Formula	Space group	System	Theory	Remark	Mean electron effective mass [m_e]
InAlO$_{3}$	No. 140	-	PBEsol	-	0.20
Sr$_{3}$SeTe$_{2}$	No. 187	keeping the Ca$_{3}$SeTe$_{2}$ lattice	r2SCAN	-	0.45
CsSrI3	Pm-3m	-	PBE	-	0.34
ordered Hf$_{0.25}$Zr$_{0.75}$O$_{2}$	No. 47	-	PBEsol	-	0.77
ordered Ca$_{0.5}$Sr$_{0.5}$TiO$_{3}$	No. 25	-1.5% (001) biaxial strain	PBE+U	doubtful: it relaxed to a cell whose proportions differ from the given one's by over 8%	0.67
ScInSi$_{2}$O$_{7}$	No. 12	-	mBJ	-	0.68
NaBiO$_{2}$	No. 12	-	LDA	-	0.48
MnGeO$_{3}$ ilmenite	-	-	AM05	-	0.32